First-principles data

SevenNet-l3i5 (machine-learned potential) run on Al4NiCo2Mn (Cmmm, #65) finished: ΔE_f = -0.58 eV atom⁻¹
DFT (LDA) run on Mg2SSe (F-43m, #216) finished: ΔE_f = -1.39 eV atom⁻¹
DFT (r2SCAN) run on LaPt5 (P6/mmm), +1.8% shear strain between [1-100] and [11-20] (remark: doubtful) finished: electronic density of states near the Fermi level (within about 0.2 eV) = 0.691 states/eV per atom
rev-vdW-DF2 run on SnNbSe2Te2 (P2/m, #10) finished: average volume per atom = 28.6 A^3/atom
DFT (PBE) run on Ga2InYO6 (Cm, #8) finished: average of the 6 shortest interatomic distances from the Y site = 2.290 angstrom
revPBE+D3(BJ) run on Ga7InSe7S (P3m1, #156) finished: effective mass of electrons = 0.12 m_0
HSE06@PBE run on cubic K2TeBr6 (Fm-3m) finished: calculated smallest direct gap = 2.885 eV
HSEsol run on CdPbSSe (Pmm2, #25) finished: calculated smallest direct gap = 1.856 eV
rigid-ion Morse (force field) run on Ti3SrBa2O9 (P4/mmm, #123), uniaxial [100] strain of -3% finished: ΔE vs. the undeformed cell = 5.499 meV per atom, uniaxial stress σ (positive in tension) = -4.820 GPa
DFT (PBE) run on InCuS2, 2D form finished: average two-dimensional elastic modulus E_2D = 25.39 N/m
DFT (PBE) run on CrW2N3 (P-6m2, #187) (remark: not the ground state) finished: calculated energy band gap = 0.00 eV
PET-OMAD-S (machine-learned potential) run on LiIn2Ge (F-43m, #216) (remark: without LO-TO splitting) finished: top zone-centre optical mode = 193 cm⁻¹
DFT (LDA) run on InSc4N5 (Immm, #71), uniaxial [001] strain of -1.2% finished: effective mass of electrons = 0.28 m_0
EAM (force field) run on Al4Pt2W3 (C222, #21) (remark: doubtful: it relaxed to a cell whose proportions differ from the given one's by over 8%) finished: frequency of the lowest Γ-point optical mode (negative values denote imaginary frequencies) = 28.02 cm⁻¹
LAK run on CoRu2Ir (P-6m2, #187) (remark: doubtful: it includes the strain energy of another functional's geometry) finished: ΔE_f = 0.13 eV atom⁻¹
DFT (r2SCAN) run on W7VN8 (P3m1, #156) finished: electronic density of states near the Fermi level (within about 0.4 eV) = 0.417 states/eV per atom
B3PW91 run on CuBiCl4 (C2/m) finished: calculated energy band gap = 1.92 eV
PET-OMat-S+D3(BJ) (machine-learned potential) run on Ti2Cd2P3Cl3 (C2/m, #12), at 4.5 gigapascals finished: average volume per atom = 18.6 A^3/atom
DFT (r2SCAN) run on CdPbS2 (R-3m, #166), in the PbZnS2 lattice finished: calculated energy band gap = 0.84 eV
DFT (PBEsol) run on Zn2MgO3 (R3, #146), (0001) in-plane biaxial strain of +2.4%, no out-of-plane cell relaxation finished: average distance from each atom to its closest neighbor = 2.005 angstrom, minimum first-shell distance around Mg = 2.001 angstrom, maximum first-shell Mg–neighbour separation r_max = 2.016 angstrom
DFT (r2SCAN) run on SiGe (P63/mmc) (remark: doubtful: it includes the strain energy of another functional's geometry) finished: energy difference ΔE with respect to the P3m1 phase = 440.6 meV per atom
PBE+D3(BJ) run on GaCuO2 (P4mm, #99) finished: lattice parameter a = 3.935 angstrom, ρ = 5.568 g/cm^3, average distance from each atom to its closest neighbor = 1.996 angstrom; vs lab value: GaCuO2 (R-3m): density = 6.034 g/cm³ (X-ray)
MACE-MPA-0 (machine-learned potential) run on Ga3In2ScN6 (P31m, #157) finished: compression modulus = 113 GPa
DFT (r2SCAN) run on Al2CuRu (Cmme, #67), uniaxial [100] strain of +1.2% finished: maximum first-shell Cu–neighbour separation r_max = 2.884 angstrom, mean ε_trans = -0.256 %
DFT (LDA) run on TiSSe (P-3m1, #164), uniaxial [1-100] strain of -1% finished: electronic density of states near the Fermi level (within about 0.2 eV) = 0.283 states/eV per atom
DFT (PBE) run on KSbSe2 (P2/c, #13), under biaxial strain of -1.5% in the (100) plane finished: maximum first-shell Sb–neighbour separation r_max = 2.932 angstrom, relative change in the (100) interplanar spacing = 1.117 %
DFT (r2SCAN) run on WTiO5 (Pm, #6) finished: average of the 6 shortest interatomic distances from the Ti site = 2.001 angstrom
DFT (LDA) run on olivine FeLiAsO4 (remark: not the ground state) finished: calculated energy band gap = 0.00 eV
DFT (PBEsol) run on Ge3Si (P-4m2, #115), under biaxial strain of -2% in the (100) plane finished: ΔE vs. the undeformed cell = 9.819 meV per atom, average in-plane stress (σ_xx + σ_yy)/2 (tensile > 0) = -3.578 GPa
GLLB-SC run on Zn3HgTe4 (P3m1, #156) finished: effective mass of electrons = 0.06 m_0
PBE+D3(BJ) run on BiIr2NbS8 (Pmn21), +1% biaxial strain in the (001) plane (remark: doubtful: the gap is so narrow that the bands may be crossed or inverted) finished: calculated smallest direct gap = 0.078 eV
DFT (PBEsol) run on Cu3PAs (P-6m2, #187), at 2 gigapascals finished: ΔV/V = -1.925 %